{"compound": "WMg6", "space_group": "Fm-3m", "method": "GGA-PBEsol", "bulk elastic modulus [GPa]": 56}
{"compound": "NaNbSe2", "space_group": "P-6m2", "method": "MACE-MPA-0 (machine-learned potential)", "bulk elastic modulus [GPa]": 72}
{"compound": "ordered WMo2Al0.5Ga0.5", "space_group": "P-1", "system": "P-1 order", "method": "SevenNet-0 (machine-learned potential)", "bulk elastic modulus [GPa]": 254}
{"compound": "Y2PtPd3", "space_group": "R-3m", "method": "MACE-MPA-0 (machine-learned potential)", "bulk elastic modulus [GPa]": 127}
{"compound": "TiMnRhGe", "space_group": "F-43m", "method": "DFT-LDA", "bulk elastic modulus [GPa]": 244}
{"compound": "MgAg2GeTe4", "space_group": "Ama2", "method": "PET-OMAD-S (machine-learned potential)", "bulk elastic modulus [GPa]": 42}
{"compound": "AlBr2I", "space_group": "C2/m", "method": "MACE-MPA-0+D3(BJ) (machine-learned potential)", "bulk elastic modulus [GPa]": 19}
{"compound": "Sc2CrCo3", "space_group": "R-3m", "method": "GGA-PBEsol", "bulk elastic modulus [GPa]": 176}